ordered Mg0.5Zn0.5Cl2 (space group #12)
functional: PBE+D3(BJ)
shortest Mg–neighbor distance in the first coordination shell: 2.492 Å
longest Mg–X distance (X = first-shell neighbor): 2.498 Å

Mg3CdZn4O8 (space group #6)
functional: GGA-PBE
shortest Mg–neighbor distance in the first coordination shell: 1.939 Å
longest Mg–X distance (X = first-shell neighbor): 2.037 Å

Mg2CdCaSe4 (space group #8)
functional: r²SCAN
shortest Mg–neighbor distance in the first coordination shell: 2.553 Å
longest Mg–X distance (X = first-shell neighbor): 2.652 Å

MgHfTa2O8 (space group C2)
functional: GGA-PBE
shortest Mg–neighbor distance in the first coordination shell: 2.100 Å
longest Mg–X distance (X = first-shell neighbor): 2.267 Å